DFT results

Within r2SCAN ΔSCF on r2SCAN+rVV10 geometries, a B atom (bonded to 3 Cl, and to O of the surface) of intact adsorbed BCl3 on (10-10)-oriented AlN whose outermost Al atoms each carry one OH and whose outermost N atoms each carry one H (adsorption density 1.08 nm⁻²) (remark: its lab check passed, but had no case like this; the surface is metastable, as it has a lower form; a bond of the surface opens) is found to have a binding energy E_b of the boron 1s level with respect to the vacuum level of the surface without adsorbates (calibrated to one measured line) of 197.05 eV.

one Ca interstitial in phosphorus-doped silica glass with one P per eight Si (net charge 0, mean of per-cell minimum-energy sites) was studied in r2SCAN meta-GGA (remark: not checked against measurements; the glass is a bond-switching model), where its insertion energy relative to bulk Ca equals -2.96 eV and its solution energy relative to an isolated Ca atom equals -5.06 eV.

Within rev-vdW-DF2, the band of the antisymmetric deformation of CH3 bonded to Pt (4 modes per cell) at the reacting site after the step Pt(MeCp)Me3 → Pt(MeCp)Me2* + Me* on O/Ru(0001) at θ = 1/4 ML, hcp hollow sites, (2×2) (simulation cell of 1.0 nm²) (remark: not checked against measurements; the product may have lower forms) is found to have an IR intensity per cell from the dynamic dipole normal to the surface of 2.4 km/mol.

an Co atom dissolved interstitially in amorphous MgAl2O4 (net charge +2, mean of per-cell minimum-energy sites) was studied in r2SCAN meta-GGA (remark: this method missed its lab check; a learned potential made the glass), where its distance from Co to its nearest neighbor equals 2.01 angstrom.